Q: What does r2SCAN+rVV10 give for a free-standing (001) slab of monoclinic (P21/c) Hf0.5Zr0.5O2 with 6 cation layers (Hf and Zr in alternate planes, 2×1 cell, bare, doped with 1 Ta for Hf and 1 N for O per 53 Å² cell, dopants in the outermost cation layer at the face with the lower vacuum level before doping) (remark: not checked against measurements; the k-mesh can miss a band edge)?
A: The E_vac − E_VBM at the face with the higher vacuum level before doping is 7.75 eV, the E_vac − E_VBM at the face with the lower vacuum level before doping is 6.89 eV, the χ at the face whose vacuum level was higher before doping is 4.10 eV, the electron affinity at the face with the lower pre-doping vacuum level is 3.23 eV and the theoretical energy band gap (counting any surface states) is 3.6 eV.

Q: What does r2SCAN+rVV10 give for a (001)-cut slab of θ-Al2O3 (C2/m) with 4 cationic layers and vacuum on both sides (pristine surface, indexed using lattice parameters 11.8, 2.9 and 5.6 Å) (remark: not checked against measurements; it may have no barrier to the lower form; only metastable; the k-mesh can miss a band edge)?
A: The ionization energy of the surface with the higher vacuum level is 8.61 eV, the surface ionization potential on the side where the vacuum level lies lower is 6.23 eV, the χ (face with higher E_vac) is 5.62 eV, the electron affinity relative to the lower of the film's two vacuum levels is 3.24 eV and the theoretical energy band gap (counting any surface states) is 3.0 eV.

Q: What does one-shot HSE06 on r2SCAN+rVV10 orbitals and geometries give for a free-standing (-201) film of 4 cation layers cut from β (C2/m) Ga2O3 (indexed on a 12.2 × 3.0 × 5.8 Å cell, bare) (remark: this method missed its lab check; the k-mesh can miss a band edge)?
A: The E_vac − E_VBM(bulk) averaged over both surfaces is 8.91 eV.

Q: What does r2SCAN+rVV10 give for a free-standing (111) film of 6 cation layers cut from cubic (fluorite, Fm-3m) CeO2 (1×2 cell, bare, doped with 2 La for Ce and 1 O vacancy per 102 Å² cell, dopants in the second cation layer) (remark: not checked against measurements; the k-mesh can miss a band edge)?
A: The vacuum level on the side nearer the dopants minus the valence band edge energy is 6.19 eV, the IE (face away from the dopants) is 6.62 eV, the EEA at the dopant-side face is 4.23 eV, the χ (surface far from the dopants) is 4.67 eV and the theoretical energy band gap (counting any surface states) is 2.0 eV.

Task: estimate the one-shot HSE06 on r2SCAN+rVV10 orbitals and geometries result for a slab model of the orthorhombic Pca21 HfO2 (100) surface (free-standing, 6 cation layers) (polar axis ∥ c, uncapped, 1×2 cell, Hf-site Nd doping in the first subsurface cation plane, 2 Nd and 1 O vacancy per 51 Å²) (remark: not checked against measurements; the doped film is only metastable; the k-mesh can miss a band edge; 4f levels left out).
Answer: vacuum level on the side nearer the dopants minus the valence band edge energy 7.49 eV, IE (face away from the dopants) 8.45 eV, EEA at the dopant-side face 3.00 eV, χ (surface far from the dopants) 3.96 eV and theoretical energy band gap (counting any surface states) 4.5 eV

Task: estimate the r2SCAN+rVV10 result for a freestanding (100)-oriented film of GeO2 in the α-PbO2 structure (Pbcn, 6 cation layers thick) (Miller indices referred to a 4.3 × 5.3 × 4.8 Å cell, 1 H2O adsorbed per 25 Å² surface cell on each side) (remark: not checked against measurements; sensitive to the arrangement of H; the k-mesh can miss a band edge).
Answer: ionization energy averaged over both surfaces 7.98 eV, EA (average of both surfaces) 4.97 eV and theoretical energy band gap (counting any surface states) 3.0 eV

Task: estimate the one-shot HSE06 on r2SCAN+rVV10 orbitals and geometries result for a free-standing (001) slab of monoclinic (P21/c) ZrO2 with 6 cation layers (2×1, bare, 1 Al for Zr and 1 interstitial H per cell (54 Å²), dopants in the topmost cation layer) (remark: not checked against measurements; includes a lasting rearrangement of the host; the k-mesh can miss a band edge).
Answer: vacuum level on the side nearer the dopants minus the valence band edge energy 7.79 eV, IE (face away from the dopants) 8.41 eV, EEA at the dopant-side face 2.72 eV, χ (surface far from the dopants) 3.34 eV and theoretical energy band gap (counting any surface states) 5.1 eV

Task: estimate the one-shot HSE06 on r2SCAN+rVV10 orbitals and geometries result for a (100)-oriented freestanding β-Ga2O3 (C2/m) film 6 cation layers thick (indexed on a 12.2 × 3.0 × 5.8 Å cell, 2×1 cell, bare, 2 Mg for Ga and 1 O vacancy per 35 Å² cell, dopants in the middle layers) (remark: not checked against measurements; the k-mesh can miss a band edge).
Answer: ionization energy of the surface with the higher vacuum level 8.15 eV, surface ionization potential on the side where the vacuum level lies lower 8.00 eV, χ (face with higher E_vac) 4.24 eV, electron affinity relative to the lower of the film's two vacuum levels 4.09 eV and theoretical energy band gap (counting any surface states) 3.9 eV

Task: estimate the one-shot HSE06 on r2SCAN+rVV10 orbitals and geometries result for I41/amd TiO2 (anatase) as a freestanding (101) slab 6 cation layers thick (unterminated 2×1 slab cell, 39 Å², 1 La replacing Ti with 1 H at interstitial sites, dopants in the middle of the slab) (remark: not checked against measurements; the k-mesh can miss a band edge).
Answer: ionization energy of the surface with the higher vacuum level 8.33 eV and surface ionization potential on the side where the vacuum level lies lower 8.21 eV

Task: estimate the one-shot HSE06 on r2SCAN+rVV10 orbitals and geometries result for a free-standing (0001) film of 7 cation layers cut from wurtzite (P63mc) GaN (2×2 cell, with 3 × (OH⁻ added on the positive face and H⁺ added on the negative face), doped with 1 Y for Ga per 35 Å² cell, dopants in the outermost cation layer at the polarization's negative face) (remark: not checked against measurements; sensitive to the arrangement of H; the k-mesh can miss a band edge).
Answer: IE (positive polar face) 5.69 eV, VBM depth below the vacuum level of the negative polar face 5.06 eV, electron affinity χ of the positively poled surface 2.63 eV, electron affinity (negative polarization face) 2.00 eV and theoretical energy band gap (counting any surface states) 3.1 eV

Task: estimate the r2SCAN+rVV10 result for a slab model of the orthorhombic Pca21 Hf0.5Zr0.5O2 (111) surface (free-standing, 6 cation layers) (polar axis c, Hf and Zr in alternate planes, with 1 × (OH⁻ added on the positive face and H⁺ added on the negative face), doped with 1 Si for Hf per 45 Å² cell, dopants in the outermost cation layer at the polarization's positive face) (remark: not checked against measurements; sensitive to the arrangement of H; the k-mesh can miss a band edge).
Answer: IE (positive polar face) 6.64 eV, VBM depth below the vacuum level of the negative polar face 6.29 eV, electron affinity χ of the positively poled surface 2.28 eV, electron affinity (negative polarization face) 1.92 eV and theoretical energy band gap (counting any surface states) 4.4 eV

Task: estimate the one-shot HSE06 on r2SCAN+rVV10 orbitals and geometries result for a free-standing (111) film of 3 cation layers cut from polar orthorhombic (Pca21) HfO2 (polar axis c, with 4 × (O replaced by 2 F) on each face per 45 Å² cell) (remark: not checked against measurements; it may have no barrier to the lower form; only metastable; the k-mesh can miss a band edge).
Answer: IE (positive polar face) 10.32 eV, VBM depth below the vacuum level of the negative polar face 10.96 eV, electron affinity χ of the positively poled surface 3.79 eV, electron affinity (negative polarization face) 4.44 eV and theoretical energy band gap (counting any surface states) 6.5 eV

Q: What does r2SCAN+rVV10 give for a substrate-free Hf0.5Zr0.5O2 film 6 cation layers thick, cut parallel to the (001) plane of the antipolar Pbca crystal (indexed on a 10.0 × 5.2 × 5.1 Å cell, Hf and Zr in alternate planes, bare, doped with 2 N for O and 1 O vacancy per 53 Å² cell, dopants in the outermost cation layer) (remark: not checked against measurements; includes a lasting rearrangement of the host; the k-mesh can miss a band edge)?
A: The vacuum level on the side nearer the dopants minus the valence band edge energy is 6.75 eV, the IE (face away from the dopants) is 6.45 eV, the EEA at the dopant-side face is 3.38 eV, the χ (surface far from the dopants) is 3.08 eV and the theoretical energy band gap (counting any surface states) is 3.4 eV.

Task: estimate the r2SCAN+rVV10 result for a free-standing (-111) slab of monoclinic (P21/c) Hf0.5Zr0.5O2 with 6 cation layers (Hf and Zr in alternate planes, with 2 H2O taken up on each face, doped with 1 Ti for Hf per 44 Å² cell, dopants in the second cation layer at the face with the higher vacuum level before doping) (remark: not checked against measurements; sensitive to the arrangement of H; the k-mesh can miss a band edge).
Answer: E_vac − E_VBM at the face with the higher vacuum level before doping 6.68 eV, E_vac − E_VBM at the face with the lower vacuum level before doping 6.47 eV, χ at the face whose vacuum level was higher before doping 3.30 eV, electron affinity at the face with the lower pre-doping vacuum level 3.08 eV and theoretical energy band gap (counting any surface states) 3.4 eV

Q: What does one-shot HSE06 on r2SCAN+rVV10 orbitals and geometries give for a slab model of the orthorhombic Pca21 ZrO2 (100) surface (free-standing, 6 cation layers) (c as polar axis, both surfaces N-substituted, each with 1 × 2 N replacing 1 × 3 O per 26 Å²) (remark: not checked against measurements; the k-mesh can miss a band edge)?
A: The ionization energy averaged over both surfaces is 7.46 eV and the EA (average of both surfaces) is 3.30 eV.

Task: estimate the r2SCAN+rVV10 result for a free-standing 6-cation-layer (0001) slab of hexagonal P-3m1 La2O3 (indexed on a 3.9 × 3.9 × 6.1 Å cell, 2×2 cell, bare, doped with 2 N for O and 1 O vacancy per 53 Å² cell, dopants in the outermost cation layer) (remark: not checked against measurements; the k-mesh can miss a band edge).
Answer: vacuum level on the side nearer the dopants minus the valence band edge energy 4.12 eV, IE (face away from the dopants) 4.39 eV, EEA at the dopant-side face 2.14 eV, χ (surface far from the dopants) 2.42 eV and theoretical energy band gap (counting any surface states) 2.0 eV